DFT-PBE gives CoPt3Si8 (space group R-3m) a density of states within about 0.4 eV of the Fermi level of 0.188 states/eV per atom.
r2SCAN+rVV10 predicts that orthorhombic BiVN2Br2 (space group Amm2, No. 38) (remark: doubtful) has a density of states within about 0.4 eV of the Fermi level of 0.598 states/eV per atom.
DFT-r2SCAN gives trigonal HfTiVN3 (space group P3m1, No. 156) a density of states within about 0.4 eV of the Fermi level of 0.508 states/eV per atom.
PW91 gives klockmannite CuSe (space group P63/mmc) a density of states within about 0.4 eV of the Fermi level of 0.330 states/eV per atom.
DFT-r2SCAN predicts that orthorhombic Ag3CuIn8 (space group C222, No. 21) (uniaxial strain ε = -1.6% along [100]) has a density of states within about 0.4 eV of the Fermi level of 0.344 states/eV per atom and a uniaxial stress, positive in tension of -0.575 GPa.
DFT-PBEsol predicts that hexagonal ScNi6AsP3 (space group P-6m2, No. 187) (uniaxial strain ε = +2.4% along [0001]) has a density of states within about 0.4 eV of the Fermi level of 0.564 states/eV per atom.
DFT-r2SCAN predicts that Pd4HfSi (space group Pmmn) has a density of states within about 0.4 eV of the Fermi level of 0.416 states/eV per atom.
DFT (LDA) predicts that FeZn13 (space group C2/m) has a density of states within about 0.4 eV of the Fermi level of 0.307 states/eV per atom, a spin polarisation near the Fermi level of -9.81 % and a largest spin moment on one atom of 0.527 μB.
DFT-PBEsol gives cubic NiCo2S4 (space group Fd-3m, No. 227) (biaxial ε_∥ = -1.2%, (110) plane) a density of states within about 0.4 eV of the Fermi level of 0.506 states/eV per atom, an energy relative to the unstrained cell of 3.371 meV/atom and a mean in-plane stress, positive in tension of -3.155 GPa.
DFT-PBE predicts that Pt5Al3 (space group Pbam) (+1.2% biaxial strain in the (001) plane) has a density of states within about 0.4 eV of the Fermi level of 0.269 states/eV per atom.
DFT-PBE gives tetragonal IrRu (space group P4/mmm, No. 123) (cell parameters taken from IrMn) a density of states within about 0.4 eV of the Fermi level of 0.917 states/eV per atom.
DFT-PBEsol gives monoclinic HfZrTa3NbC6 (space group Cm, No. 8) (uniaxial strain ε = +2.25% along [001]) a density of states within about 0.4 eV of the Fermi level of 0.303 states/eV per atom, an energy relative to the unstrained cell of 8.344 meV/atom and a uniaxial stress, positive in tension of 10.52 GPa.
AM05 predicts that cubic MgCr4O8 (space group F-43m, No. 216) (FM ordering) has a density of states within about 0.4 eV of the Fermi level of 0.513 states/eV per atom, a spin polarisation near the Fermi level of 99.47 % and a largest spin moment on one atom of 2.504 μB.
AM05 predicts that orthorhombic Ti2CN (space group Pmmm, No. 47) (ordered, space group Pmmm) has a density of states within about 0.4 eV of the Fermi level of 0.322 states/eV per atom.
DFT (LDA) gives monoclinic Re2Mo2S3Te5 (space group Pm, No. 6) a density of states within about 0.4 eV of the Fermi level of 0.202 states/eV per atom.
r2SCAN+rVV10 gives orthorhombic AuAg9In2 (space group Cmmm, No. 65) (under 6 GPa) a density of states within about 0.4 eV of the Fermi level of 0.271 states/eV per atom.
DFT-PBE gives monoclinic PdCrO2 (space group C2/m, No. 12) (uniaxial [010] strain of +3%, laterally clamped) (remark: doubtful: the average over energy may be far from the value at the Fermi level itself, and can even change the other way) a density of states within about 0.4 eV of the Fermi level of 0.323 states/eV per atom.
r2SCAN+D3(BJ) predicts that hexagonal LaTe2 (space group P6_3/mmc, No. 194) (remark: doubtful) has a density of states within about 0.4 eV of the Fermi level of 0.621 states/eV per atom.
DFT-PBEsol predicts that trigonal Hf2Zr3NbN6 (space group P3m1, No. 156) (sheared by +3.6% between the [1-100] and [0001] axes) has a density of states within about 0.4 eV of the Fermi level of 0.286 states/eV per atom, an energy relative to the unstrained cell of 6.350 meV/atom and a shear stress of 4.968 GPa.
DFT-r2SCAN predicts that HfOs2 Laves phase (uniaxial strain ε = +1.5% along [11-20]) has a density of states within about 0.4 eV of the Fermi level of 0.840 states/eV per atom, an energy relative to the unstrained cell of 3.651 meV/atom and a uniaxial stress, positive in tension of 4.535 GPa.
DFT-r2SCAN gives tetragonal In2SbBi (space group P4mm, No. 99) (biaxial ε_∥ = +2.25%, (001) plane) (remark: doubtful) a density of states within about 0.4 eV of the Fermi level of 0.317 states/eV per atom.
PW91 predicts that orthorhombic ZrTiSi2 (space group Pmc2_1, No. 26) has a density of states within about 0.4 eV of the Fermi level of 0.376 states/eV per atom.
DFT-PBE predicts that monoclinic Sn4S4SeTe3 (space group Pm, No. 6) has a density of states within about 0.4 eV of the Fermi level of 0.273 states/eV per atom.
DFT-r2SCAN predicts that monoclinic HfTiMo2Si8 (space group Pm, No. 6) has a density of states within about 0.4 eV of the Fermi level of 0.371 states/eV per atom.
DFT (LDA) gives monoclinic TiFe5Co6 (space group P2/m, No. 10) (sheared by +1.5% between the [001] and [010] axes) (remark: doubtful) a density of states within about 0.4 eV of the Fermi level of 1.071 states/eV per atom and a spin polarisation near the Fermi level of -49.07 %.
DFT (LDA) gives monoclinic WReS2Se2 (space group Pm, No. 6) (biaxial ε_∥ = +4.5%, (001) plane) (remark: doubtful: the average over energy may be far from the value at the Fermi level itself, and can even change the other way) a density of states within about 0.4 eV of the Fermi level of 0.432 states/eV per atom.
PBE+D3(BJ) gives In2PI (space group P3m1) (-0.8% biaxial strain in the (0001) plane) a density of states within about 0.4 eV of the Fermi level of 0.192 states/eV per atom, an energy relative to the unstrained cell of 0.878 meV/atom and a mean in-plane stress, positive in tension of -0.615 GPa.
DFT-PBEsol predicts that monoclinic IrV3O8 (space group C2/m, No. 12) has a density of states within about 0.4 eV of the Fermi level of 0.454 states/eV per atom, a spin polarisation near the Fermi level of 47.19 % and a largest spin moment on one atom of 0.548 μB.
PBE+D3(BJ) predicts that trigonal Hf2SSe2Te (space group P3m1, No. 156) (P3m1 ordering, 10% unlike pairs) has a density of states within about 0.4 eV of the Fermi level of 0.181 states/eV per atom and an energy relative to the P3m1 order with 20% unlike pairs of -3.011 meV/atom.
DFT-PBE gives monoclinic ZrNbRu2Si2 (space group Pm, No. 6) (uniaxial strain ε = +1% along [100]) a density of states within about 0.4 eV of the Fermi level of 0.653 states/eV per atom, an energy relative to the unstrained cell of 0.915 meV/atom and a uniaxial stress, positive in tension of 1.982 GPa.
DFT-r2SCAN gives monoclinic Th2Sb2SeO (space group P2_1/m, No. 11) (under 3 GPa) a density of states within about 0.4 eV of the Fermi level of 0.450 states/eV per atom.
PBE+D3(BJ) gives trigonal SnPt3SSe7 (space group P3m1, No. 156) a density of states within about 0.4 eV of the Fermi level of 0.212 states/eV per atom.